First-principles data

wurtzite gallium mononitride [P6_3mc, #186], nitrogen-site vacancy (V_N), charge +2, spin 1/2, about C3v symmetry, nucleus: Ga with 4 N at 1.93 to 1.98 Å, 3.05 Å from the atom with the most spin, mean of 6 alike
functional: r2SCAN on HSE06 geometries
remark: this charge is never the stable one
quadrupole coupling eQVzz/h of ⁶⁹Ga: 12.5 MHz
net spin on the atom (in its Voronoi cell): 0.004 electrons

indium gallium zinc oxide [P2/m, #10], pair made of substitutional nitrogen on the oxygen site and a zinc-site vacancy (N_O–V_Zn), Ga and Zn ordered in rows, charge -2, spin 1/2, on the O site with 2 Ga and 2 Zn at a mean 2.03 Å, about Cs symmetry, nucleus: Ga with 4 O at 1.89 to 2.05 Å and 1 N at 1.90 Å, 1.9 Å from the atom with the most spin, mean of 2 alike
functional: HSE06
quadrupole coupling eQVzz/h of ⁶⁹Ga: -20.7 MHz
field-gradient asymmetry η: 0.13
net spin on the atom (in its Voronoi cell): -0.006 electrons
net s spin on the atom (in its PAW sphere): -0.008 electrons
net p spin on the atom (in its PAW sphere): -0.009 electrons
net d spin on the atom (in its PAW sphere): 0.005 electrons

beta-gallium sesquioxide, pair made of a gallium-site vacancy and hydrogen at an interstitial site (V_Ga–H_i), charge -1, spin 1/2, on the Ga site with 4 O at a mean 1.84 Å, about Cs symmetry, nucleus: Ga with 6 O at 1.95 to 2.05 Å, part of the defect, 3.66 Å from the atom with the most spin
functional: r2SCAN on HSE06 geometries
quadrupole coupling eQVzz/h of ⁶⁹Ga: 18.0 MHz
net spin on the atom (in its Voronoi cell): 0.000 electrons